Simulation summary

Crystal  Symmetry  Theory  ΔE vs. Cm order [meV/atom]
GaAlAs2  Pmc21  PET-OMAD-S (machine-learned potential)  0.650